Computed values

tetragonal V₂MnFe intermetallic (P4/mmm); DFT-r2SCAN; wavelength at the reflectance minimum: 580 nm; R at the reflectance dip: 47 %
MnCoP (Pnma); DFT-r2SCAN; Mn 3d projected DOS at the Fermi level (states/eV per Mn atom): 0.35; Co 3d projected DOS at the Fermi level (states/eV per Co atom): 0.39; P 3p projected DOS at the Fermi level (states/eV per P atom): 0.072
tetragonal YZnSi (yttrium zinc silicide) (I4₁md); DFT-r2SCAN; ρ × λ (worst axis): 17.5 ×10⁻¹⁶ Ω m²
monoclinic C₇H₆AgN₅ (P2₁/c); r2SCAN+rVV10; number of 4d electrons per silver atom in filled states: 9.8; normalized first moment of the occupied Ag 4d projected density of states about the VBM: -2.67 eV; number of 2p electrons per carbon atom in filled states: 2.8; normalized first moment of the occupied C 2p projected density of states about the VBM: -5.30 eV; number of 2p electrons per nitrogen atom in filled states: 3.5; normalized first moment of the occupied N 2p projected density of states about the VBM: -5.22 eV
triclinic Na₆Mo₁₀O₃₃ (sodium molybdenum oxide) (P-1); DFT-r2SCAN; average Bader volume of Na: 9.2 Å³; average Bader volume of Mo: 9.3 Å³; average Bader volume of O: 15.6 Å³
hexagonal ScZr₂Zn₆ intermetallic (P6/mmm); DFT-r2SCAN; incompressibility: 105 GPa
cubic Ac₂MgMnO₆ (actinium magnesium manganese oxide) (Fm-3m); r2SCAN+U; average Bader volume of Mg: 4.2 Å³; average Bader volume of Mn: 6.4 Å³; average Bader volume of Ac: 19.6 Å³; average Bader volume of O: 11.9 Å³
Hf2MoCo (P4/mmm); DFT-r2SCAN; wavelength at the reflectance minimum: 430 nm; R at the reflectance dip: 47 %
Ta6CoGa2 (P-62m); DFT-r2SCAN; real part ε_1 of the complex permittivity for 633 nm light: 1.8; absorptive part ε_2 of the complex permittivity for 633 nm light: 24
rhombohedral BaNi₁₂B₆ (barium nickel boride) (R-3m); DFT-r2SCAN; calculated band-gap energy: 0.0 eV
orthorhombic Ca₆AgZn₅ intermetallic (Cmmm); DFT-r2SCAN; perceptual lightness L*: 75; CIELAB red-green coordinate a*: 2; CIELAB yellow-blue coordinate b*: -4; metric chroma C*_ab: 4
ZnAlPSe (R3m); GW (G0W0 from r2SCAN); calculated smallest direct band-gap energy E_g,dir: 3.44 eV; quasiparticle weight at the valence band maximum: 0.78; Z factor at the conduction band edge: 0.81; calculated band gap including spin-orbit coupling: 3.24 eV; calculated lowest direct bandgap including spin-orbit interaction: 3.36 eV